Simulation summary

Ta4NbGe3 (space group I4/mcm), (010) surface, 10.1 Å film / DFT-HSE06 / density of states within about 0.2 eV of the Fermi level: 0.555 states/eV per atom
Zn₃PtBa (space group Cmc2₁), (010) slab, t_film = 12.0 Å / HISS / density of states within about 0.2 eV of the Fermi level: 0.398 states/eV per atom
Ga₃RhSc₄ (space group P4/mmm), (110) slab, t_film = 4.7 Å / DFT-HSE06 / density of states within about 0.2 eV of the Fermi level: 0.752 states/eV per atom
Zn₂PdTa (space group P4/mmm), (110) slab, t_film = 10.1 Å / r2SCAN+SOC / density of states within about 0.2 eV of the Fermi level: 0.571 states/eV per atom
TaB₂ (tantalum diboride) (space group I4₁/amd), (100) slab, t_film = 4.8 Å / DFT-r2SCAN / density of states within about 0.2 eV of the Fermi level: 0.365 states/eV per atom
Ga₂Y₄N (space group I4/mmm), (001) slab, t_film = 22.3 Å / DFT (LDA) / density of states within about 0.2 eV of the Fermi level: 0.482 states/eV per atom
Mo₄W₂TaTi₂ (space group C2/m), (001) slab, t_film = 13.4 Å / DFT-r2SCAN / density of states within about 0.2 eV of the Fermi level: 0.856 states/eV per atom
Mo₂W₃Ta₂ (space group R3̄m), (101̄1) slab, t_film = 11.4 Å / DFT-HSE06 / density of states within about 0.2 eV of the Fermi level: 0.518 states/eV per atom
NiPdGe₂ (space group P2₁/m), (010) slab, t_film = 7.0 Å / HISS / density of states within about 0.2 eV of the Fermi level: 0.285 states/eV per atom
Mn₃TaTi₂ (space group P4/mmm), (110) slab, t_film = 8.4 Å / DFT-PBEsol (remark: doubtful) / density of states within about 0.2 eV of the Fermi level: 1.328 states/eV per atom
CuGeP₂, film, in (110) orientation,, slab thickness of about 8 Å, surface indexed in the ordered cell / DFT-r2SCAN / density of states within about 0.2 eV of the Fermi level: 0.318 states/eV per atom
RuNiBaGe₂ (space group I4̄m2) / DFT-PBEsol / density of states within about 0.2 eV of the Fermi level: 0.342 states/eV per atom / shear modulus (Hill average): 40.93 GPa / Young's modulus (Hill average): 103.2 GPa / elastic constant C11: 141.4 GPa / elastic constant C12: 61.38 GPa / elastic constant C13: 55.31 GPa
Pt (platinum), film, in (111) orientation,, ca. 9 Å thick, outermost platinum exchanged for cobalt / PBEsol+SOC / density of states within about 0.2 eV of the Fermi level: 1.403 states/eV per atom / largest spin moment on one atom: 1.990 μB / largest orbital moment on one atom, in size: 0.117 μB
Rh₂SmGe₂ (space group I4/mmm), (100) slab, t_film = 4.1 Å / DFT-HSE06 / density of states within about 0.2 eV of the Fermi level: 0.524 states/eV per atom / spin polarisation near the Fermi level: 20.52 % / largest spin moment on one atom: 5.837 μB
AgMg₃Sr₄ (space group P4/mmm), (110) slab, t_film = 14.3 Å / DFT-PBEsol / density of states within about 0.2 eV of the Fermi level: 0.861 states/eV per atom
GaMg₃ (space group Pm3̄m), (111) slab, t_film = 12.4 Å / HISS (remark: doubtful) / density of states within about 0.2 eV of the Fermi level: 0.320 states/eV per atom
InZnZr₂ (space group I4/mmm), (100) slab, t_film = 4.3 Å / DFT-r2SCAN / density of states within about 0.2 eV of the Fermi level: 1.699 states/eV per atom
AuPd₂Hf₂ (space group Cmcm) / optB88-vdW / density of states within about 0.2 eV of the Fermi level: 0.588 states/eV per atom
Rh₄MgSe₈ (space group F4̄3m), (001) slab, t_film = 5.2 Å / r2SCAN+SOC / density of states within about 0.2 eV of the Fermi level: 0.737 states/eV per atom
ZnNi₂Co (space group I4/mmm) / PBEsol+SOC / density of states within about 0.2 eV of the Fermi level: 1.223 states/eV per atom / largest spin moment on one atom: 1.528 μB / largest orbital moment on one atom, in size: 0.078 μB
Nb₃Ti₂N₅ (space group C2/m), (001) slab, t_film = 14.5 Å / DFT-r2SCAN / density of states within about 0.2 eV of the Fermi level: 0.370 states/eV per atom
Pt3Al2 (space group P63/mmc), (0001) surface, 19.4 Å film / DFT-r2SCAN / density of states within about 0.2 eV of the Fermi level: 0.263 states/eV per atom
BaSr2Ga2Si2, (010) film, about 12 Å thick (on the ordered crystal's own axes), with Ca for the outermost Ba / DFT-HSE06 / density of states within about 0.2 eV of the Fermi level: 0.359 states/eV per atom
TiSe (titanium monoselenide) (space group P6̄m2), (112̄0) slab, t_film = 10.1 Å / r2SCAN+SOC / density of states within about 0.2 eV of the Fermi level: 0.515 states/eV per atom
Zr2Co2Sn (space group P4/mbm), (100) surface, 10.6 Å film / MGGAC / density of states within about 0.2 eV of the Fermi level: 0.679 states/eV per atom
RuWV₄, film, in (110) orientation,, ca. 8 Å thick, outermost ruthenium exchanged for osmium / DFT-r2SCAN / density of states within about 0.2 eV of the Fermi level: 0.875 states/eV per atom
AlPd₂ (space group Pnma), (001) slab, t_film = 3.9 Å / mTASK (remark: doubtful) / density of states within about 0.2 eV of the Fermi level: 0.389 states/eV per atom
WRu2Ga (space group P4/mmm) / TM / density of states within about 0.2 eV of the Fermi level: 0.591 states/eV per atom / mean Fermi velocity: 4.870 10⁵ m/s
RuZr₂Ge₂ (space group P4/mbm), (100) slab, t_film = 9.7 Å / DFT-r2SCAN / density of states within about 0.2 eV of the Fermi level: 0.663 states/eV per atom
Ca2Pd6Sb (space group C2/m), (100) surface, 19.0 Å film / r2SCAN-L / density of states within about 0.2 eV of the Fermi level: 0.469 states/eV per atom
Ga₂Au₂ScY (space group P3̄m1), (112̄0) slab, t_film = 6.6 Å / DFT-PBEsol / density of states within about 0.2 eV of the Fermi level: 0.822 states/eV per atom
AlNi₂Pt₆, film, in (001) orientation,, ~8 Å thick, indexed on the ordered crystal's axes, outermost Pt replaced by Rh / DFT-r2SCAN / density of states within about 0.2 eV of the Fermi level: 1.484 states/eV per atom